According to harmonic transition-state theory on r2SCAN+rVV10//rev-vdW-DF2, the reaction Ru(C6H6)(chd)* → Ru(cyclo[CCHCHCHCHCH])(chd)* + H* on Ru(0001) precovered with 3.8 NH per nm² (1.59 nm² cell, chd: 1,3-cyclohexadiene) (remark: the same calculation in rev-vdW-DF2 missed its lab check on clean surfaces' barriers; any barrier to entering the layer is left out; may be too fast, as any rise to the separated fragments isn't counted) has a log10 of the reactive sticking probability at 300 °C, assuming no blocking by the layer of 0.0. At the harmonic transition-state theory on RPBE//rev-vdW-DF2 level, RhCl(CO)2* → Rh(CO)2* + Cl* on Rh(111) already carrying 23.8 × 10¹⁴ B adatoms/cm² (cell cross-section 1.01 nm^2) (remark: the layer has a lower arrangement that the search missed; the barrier may be too high, as the path starts above the reactants' lowest state; the saddle has no imaginary mode on a rigid slab; the surface itself rearranges; the layer rearranges into a lower form than its reference; may be too fast, as any rise to the separated fragments isn't counted) shows a log10 of the reactive sticking coefficient at 300 °C of 0.0. At the harmonic transition-state theory on optB88-vdW//rev-vdW-DF2 level, the reaction Mo(C6H6)2* → Mo(cyclo[CCHCHCHCHCH])(C6H6)* + H* on Mo(110) precovered with 4.6 O per nm² (cell cross-section 1.75 nm^2) (remark: the same calculation in rev-vdW-DF2 missed its lab check on clean surfaces' barriers; any barrier to entering the layer is left out; may be too fast, as any rise to the separated fragments isn't counted) shows a log10 of the reactive sticking probability at 300 °C, assuming no blocking by the layer of 0.0. At the harmonic transition-state theory on r2SCAN+rVV10//rev-vdW-DF2 level, the reaction Ir(EtCp)(cod)* → Ir(cod)* + (EtCp)* on Ir(111) precovered with 1.2 (EtCp) per nm² (1.61 nm² cell, cod: 1,5-cyclooctadiene) (remark: the same calculation in rev-vdW-DF2 missed its lab check on clean surfaces' barriers; the barrier may be too high, as the path starts above the reactants' lowest state; any barrier to entering the layer is left out; the saddle is mainly another motion than the bond's breaking; may be too fast, as any rise to the separated fragments isn't counted) shows a log10 of the reactive sticking probability at 300 °C, assuming no blocking by the layer of -2.2. According to harmonic transition-state theory on rev-vdW-DF2, Si3H8* dissociation to SiH3SiHSiH3* + H* over Cl-precovered (10.3 nm⁻²), Si-terminated C54-TiSi2(111) (cell cross-section 1.36 nm^2) (remark: this method missed its lab check on clean surfaces' barriers; the layer has a lower arrangement that the search missed; the surface itself rearranges; counts from the reactant's rearranged layer; the top may be too high, as its layer is in a higher form than the reactant's; may include a further rebuilding of the surface) has a log10 of the reactive sticking probability at 300 °C, assuming no blocking by the layer of -18.6. At the harmonic transition-state theory on RPBE//rev-vdW-DF2 level, the splitting of surface-bound SiH4 into adsorbed SiH3 and one hydrogen adatom on the silicon-terminated (112) face of tetragonal MoSi2 precovered with 7.3 oxygen atoms per square nanometer (cell cross-section 1.24 nm^2) (remark: the layer has a lower arrangement that the search missed; the surface itself rearranges; counts from the reactant's rearranged layer; may include a further rebuilding of the surface) shows a log10 of the reactive sticking probability at 300 °C, assuming no blocking by the layer of -9.7. According to harmonic transition-state theory on rev-vdW-DF2, the reaction Al(CH3CH(CH2)CH3)3* → Al(CH3CH(CH2)CH3)2* + CH3CH(CH2)CH3* on Al-terminated θ-CuAl2(001) precovered with 2.7 CH3CH(CH2)CH3 per nm² (cell cross-section 1.83 nm^2) (remark: this method missed its lab check on clean surfaces' barriers; the layer rearranges into a higher form than its reference, and a lower one may exist; the search may have missed a lower arrangement of the layer; no saddle, as the path falls straight to the products; may be too fast, as any rise to the separated fragments isn't counted) has a log10 of the reactive sticking probability at 300 °C, assuming no blocking by the layer of -0.1.